Relaxed structures from a DFT study of Sn on Si's site next to interstitial O in SiO2 (P3221)

They can include metastable forms and reference structures, such as a clean host or a free molecule. Learned potentials proposed many of the starting structures, and made any amorphous part.

A periodic cell (O97Si47Sn, charge +2, net moment 2 μB), relaxed in r2SCAN:
145
Lattice="-12.2978 4.2601 0 -2.4596 -12.7802 0 7.3787 4.2601 10.8319" pbc="T T T"
Si -6.053 -10.528 0.009
Si -8.424 -6.28 0.024
Si -8.466 2.205 0.025
O -4.57 -10.304 0.623
O -6.957 -5.995 0.623
O -2.218 -5.929 0.612
O -4.653 -1.836 0.649
O -12.024 2.471 0.583
O -11.594 -5.89 0.664
O -7.024 2.443 0.664
O -9.735 -1.865 0.825
Sn -13.264 -5.003 0.858
O -12.219 -2.848 1.018
O -7.165 -2.467 1.118
O -9.543 1.768 1.128
O -4.564 -6.746 1.224
O -2.181 -2.583 1.166
O -4.559 1.752 1.204
O -9.309 -6.846 1.267
O -2.105 -10.745 1.417
Si -6.041 -6.515 1.849
Si -1.248 -6.45 1.755
Si -3.636 -2.295 1.815
Si -11.008 2.009 1.758
Si -6.022 1.964 1.846
Si -3.661 -10.723 1.884
Si -10.76 -6.572 1.893
Si -8.567 -2.285 1.874
O -1.798 -7.955 2.322
O -11.473 -7.921 2.399
O -11.498 0.615 2.407
O -6.577 -7.903 2.461
O -8.967 -3.695 2.546
O -4.143 -3.652 2.528
O -6.56 0.586 2.483
O -1.637 0.631 2.467
O -3.535 -1.133 2.932
O 1.34 -1.101 2.885
O -3.765 -9.575 3.045
O -0.985 -5.466 2.956
O -6.006 -5.417 3.035
O -8.482 -1.134 2.999
O -5.985 3.103 2.987
O -10.795 -5.491 3.103
Si -10.011 4.286 3.546
Si -7.519 -8.522 3.622
Si -0.085 -4.258 3.602
Si -7.538 0.01 3.637
Si -2.603 -0.008 3.603
Si -2.744 -8.511 3.656
Si -9.893 -4.293 3.722
Si -5.111 -4.24 3.678
O 1.362 1.205 4.149
O -3.487 -7.216 4.193
O -1.072 -3.151 4.211
O -3.532 1.142 4.243
O -8.475 1.181 4.231
O -8.47 -7.375 4.251
O -10.888 -3.148 4.276
O -6.067 -3.097 4.293
O -1.699 -9.114 4.704
O -9.139 3.675 4.749
O 0.843 -4.886 4.752
O -6.637 -0.6 4.833
O -1.666 -0.641 4.757
O -4.121 3.655 4.797
O -8.975 -4.87 4.913
O -4.208 -4.823 4.897
Si 1.34 -6.266 5.424
Si -1.117 -2.022 5.372
Si -3.626 2.248 5.417
Si -8.546 2.318 5.379
Si 1.3 2.269 5.361
Si -8.53 -6.319 5.47
Si -3.605 -6.202 5.457
Si -6.095 -1.977 5.46
O -7.069 2.657 5.941
O 0.343 -1.8 6.005
O 2.757 2.511 5.994
O -7.067 -6.171 6.137
O -2.152 -5.961 6.095
O -9.504 -1.773 6.075
O -4.605 -1.753 6.053
O -2.182 2.478 6.099
O -2.118 -2.542 6.532
O -4.666 1.735 6.543
O 0.296 1.772 6.518
O -4.57 -6.866 6.58
O 0.315 -6.743 6.574
O 2.806 -2.454 6.591
O -7.106 5.963 6.599
O -7.04 -2.474 6.685
Si -6.143 2.038 7.108
Si -6.035 -6.704 7.234
Si -1.132 -6.506 7.234
Si 1.325 -2.266 7.205
Si -3.557 -2.249 7.162
Si -1.139 1.976 7.225
Si 3.719 1.992 7.191
Si -8.533 -2.253 7.269
O -6.845 0.682 7.619
O -1.672 -7.905 7.825
O -4.089 -3.666 7.791
O 0.822 -3.664 7.843
O 3.161 0.63 7.84
O 3.268 -7.908 7.917
O -1.608 0.573 7.873
O -4.056 4.733 7.968
O 3.775 3.139 8.329
O -5.908 -5.538 8.394
O -1.063 -5.411 8.418
O -3.468 -1.213 8.386
O 1.316 -1.147 8.373
O -6.055 3.06 8.362
O -1.052 3.087 8.4
O 3.796 -5.408 8.456
Si -4.816 -4.515 8.883
Si -7.622 0.126 8.913
Si 2.258 -8.541 9.019
Si -0.099 -4.265 9.029
Si -2.528 -0.069 9.03
Si 2.217 0.03 9.004
Si -0.12 4.253 9.007
Si -5.117 4.162 9.057
O -5.935 -3.173 9.617
O 3.735 -3.036 9.635
O -3.511 1.064 9.64
O 1.276 1.179 9.625
O -6.031 5.348 9.643
O -1.07 5.41 9.637
O 1.352 -7.384 9.673
O -1.03 -3.114 9.67
O -6.455 -0.308 9.94
O -7.09 -3.39 9.953
O -4.016 -4.881 10.189
O 0.826 -4.876 10.204
O -1.637 -0.65 10.242
O 3.14 -0.547 10.21
O 5.618 3.565 10.186
O 0.81 3.688 10.198
O -4.305 3.496 10.3
Si 3.676 -1.931 10.809
Si -3.686 2.115 10.827
Si 6.172 2.19 10.82
Si 1.264 2.268 10.821

A periodic cell (O97Si47Sn, charge +1, net moment 1 μB), relaxed in r2SCAN:
145
Lattice="-12.2978 4.2601 0 -2.4596 -12.7802 0 7.3787 4.2601 10.8319" pbc="T T T"
Si -6.069 -10.502 0.019
Si -8.467 -6.252 0.034
Si -8.525 2.224 0.02
O -7.005 -5.975 0.65
O -2.239 -5.934 0.62
O -4.642 -1.818 0.634
O -12.017 2.454 0.614
O -4.612 -10.275 0.685
Sn -13.414 -5.301 0.69
O -9.617 -1.797 0.732
O -7.072 2.471 0.652
O -11.548 -5.459 0.992
O -12.104 -2.611 1.066
O -2.184 -2.568 1.142
O -7.116 -2.498 1.146
O -4.598 -6.742 1.196
O -9.55 1.738 1.164
O -4.604 1.779 1.188
O -9.384 -6.81 1.252
O -2.19 -10.969 1.425
Si -1.219 -6.487 1.722
Si -6.061 -6.515 1.844
Si -8.547 -2.276 1.847
Si -3.642 -2.318 1.799
Si -11.019 1.981 1.789
Si -6.068 1.992 1.825
Si -3.719 -10.786 1.924
Si -10.763 -6.458 2.001
O -1.741 -8.033 2.227
O -11.591 -7.802 2.339
O -6.589 -7.914 2.444
O 0.756 -3.663 2.442
O -9.015 -3.674 2.508
O -4.153 -3.688 2.486
O -6.578 0.603 2.461
O -1.756 0.597 2.51
O 1.343 -1.114 2.906
O -1.059 -5.512 2.981
O -6.01 -5.433 3.045
O -3.592 -1.197 2.964
O -8.461 -1.149 3.003
O -6.026 3.127 2.974
O -3.701 -9.617 3.064
O -10.611 -5.598 3.358
Si -10.025 4.309 3.522
Si -7.533 -8.519 3.612
Si -2.653 -8.523 3.585
Si -0.142 -4.315 3.614
Si -7.521 0.005 3.63
Si -5.091 -4.265 3.672
Si -2.687 -0.064 3.655
Si -9.795 -4.272 3.789
O -3.4 -7.223 4.12
O -8.45 -7.353 4.247
O -8.449 1.17 4.249
O 1.348 1.181 4.204
O -1.109 -3.198 4.252
O -6.024 -3.114 4.308
O -3.612 1.083 4.303
O -10.794 -3.155 4.378
O -1.629 -9.101 4.676
O -9.066 3.699 4.66
O 0.813 -4.918 4.763
O -1.734 -0.696 4.793
O -6.587 -0.603 4.798
O -4.133 3.625 4.765
O -4.169 -4.862 4.869
O -8.77 -4.774 4.929
Si -3.553 -6.245 5.409
Si -1.163 -2.069 5.412
Si -3.652 2.237 5.434
Si -8.53 2.349 5.352
Si 1.319 2.289 5.376
Si -8.451 -6.272 5.451
Si 1.368 -6.247 5.487
Si -6.064 -1.974 5.457
O -7.068 2.699 5.95
O 0.3 -1.794 6.023
O 2.767 2.523 6.032
O -6.969 -6.194 6.067
O -2.116 -5.986 6.08
O -4.583 -1.749 6.065
O -2.195 2.464 6.085
O -9.503 -1.666 6.172
O -4.514 -6.963 6.501
O 2.786 -2.39 6.547
O 0.295 1.823 6.526
O 0.341 -6.744 6.628
O -2.138 -2.593 6.591
O -4.681 1.773 6.589
O -7.058 6.052 6.575
O -7.033 -2.424 6.676
Si -6.161 2.084 7.135
Si -5.967 -6.765 7.174
Si -3.585 -2.279 7.216
Si 1.322 -2.22 7.202
Si -1.147 1.998 7.223
Si 3.773 2.035 7.203
Si -1.12 -6.496 7.254
Si -8.496 -2.199 7.321
O -6.879 0.725 7.619
O -4.171 -3.667 7.827
O -4.079 4.672 7.843
O -1.664 -7.88 7.875
O -9.005 -3.601 7.93
O 0.841 -3.612 7.87
O -1.599 0.594 7.876
O 3.241 0.663 7.864
O 1.345 -1.081 8.349
O 3.831 3.172 8.347
O -5.863 -5.659 8.355
O -1.057 -5.368 8.406
O -3.468 -1.177 8.385
O -6.082 3.09 8.4
O -1.069 3.116 8.388
O 3.874 -5.388 8.546
Si -4.976 -4.48 8.927
Si 4.635 -4.021 8.938
Si 2.31 -8.501 9.043
Si -0.101 -4.228 9.034
Si -2.542 -0.024 9.033
Si 2.252 0.079 9.003
Si -5.09 4.199 9.021
Si -0.143 4.269 9.029
O -6.204 -3.44 9.595
O 3.623 -2.92 9.554
O -3.5 1.128 9.635
O 1.291 1.232 9.592
O -5.986 5.405 9.606
O 1.375 -7.359 9.689
O -1.039 -3.09 9.684
O -1.107 5.406 9.651
O -5.402 -2.444 9.962
O -6.534 0.077 10.082
O -4.103 -4.895 10.195
O 0.824 -4.851 10.203
O -1.648 -0.618 10.238
O -4.198 3.597 10.227
O 5.666 3.615 10.21
O 0.772 3.696 10.23
O 3.126 -0.48 10.252
Si 3.66 -1.889 10.809
Si -3.635 2.21 10.818
Si 6.195 2.219 10.813
Si 1.268 2.28 10.825
